According to transition-state theory on r²SCAN+rVV10, the reaction C4H10O3P* + H2O → BuPO3H2 + OH* at a full inhibitor layer of butylphosphonic acid (bound by BuPO3H2 + OH* → PC4H10O3* + H2O; 3.4 per nm²) on amorphous SiO2 with 4.1×10¹⁴ OH/cm² (1.45 nm² cell, gas at 10 Pa) (remark: this method missed its lab check on layers' densities and losses; one patch of a glass that a learned potential made; the slab has a lower form) has an Ea,des of the gaseous product at 250 °C (Arrhenius) of 1.06 eV, a log10 of the pre-exponential factor for product desorption in s⁻¹ at 250 °C of 19.7 and a lg(k_des/s⁻¹) for gaseous product desorption, T = 250 °C of 9.5.